Simulation summary

r²SCAN+rVV10 gives Ti2S3Se (P3m1) a density of states within about 0.2 eV of the Fermi energy of 0.165 states/eV per atom. r2SCAN gives Mo2HfSi2 (I4/mmm) (on the lattice of HfNi2Si2) a density of states within about 0.2 eV of the Fermi energy of 0.777 states/eV per atom. PBE gives CuCoAl2 (P4/mmm) (+2.4% uniaxial strain along [110], other dimensions held) a density of states within about 0.2 eV of the Fermi energy of 0.517 states/eV per atom and a Fermi velocity averaged over the Fermi surface of 4.223 10⁵ m/s. revPBE gives MoVO5 (I4mm) a density of states within about 0.2 eV of the Fermi energy of 0.294 states/eV per atom. LDA predicts that TiTa2W3 (P2/m) (+2.4% biaxial strain in the (100) plane, other dimensions held) has a density of states within about 0.2 eV of the Fermi energy of 1.067 states/eV per atom. LAK gives MoNbTiSi6 (P2) (+0.75% biaxial strain in the (001) plane) a density of states within about 0.2 eV of the Fermi energy of 0.294 states/eV per atom. PBE+D3 gives Al2Ba3Si2 (Immm) (+3% biaxial strain in the (010) plane) a density of states within about 0.2 eV of the Fermi energy of 0.399 states/eV per atom, an energy difference ΔE with respect to the unstrained lattice of 12.78 meV per atom and a mean in-plane stress (negative in compression) of 2.185 GPa. LDA (VWN) gives Hf4TiN5 (C2/m) a density of states within about 0.2 eV of the Fermi energy of 0.352 states/eV per atom.